Calculated properties

According to HSE12s+SOC, an ordered Rb$_{0.5}$Na$_{0.5}$HgBr$_3$(11$\bar{2}$0) slab (R$\bar{3}$) (7.1 Å thick film) (remark: doubtful: the cells may differ in a second way, such as a distortion that only some of them made, so their differences needn't come from the stated change) has an ionization energy of 7.5 eV.
At the r²SCAN level, a Hf$_2$N$_2$O(010) slab (P2$_1$/m) (6.8 Å thick film) shows an ionization energy of 4.4 eV.